{"formula": "m-hafnium oxide", "case": "(Lu(Hf) + W(Hf)) complex, charge 0, spin 1/2, about C1 symmetry, nucleus: Lu with 7 O at 2.14 to 2.33 Å, part of the defect, 3.3 Å from the atom with the most spin", "xc": "HSE", "remark": "the isotropic part lacks core polarization", "principal ¹⁷⁵Lu hyperfine value (smallest in size) [MHz]": 28.2, "principal ¹⁷⁵Lu hyperfine value (middle in size) [MHz]": 29.0, "principal ¹⁷⁵Lu hyperfine value (largest in size) [MHz]": 33.2}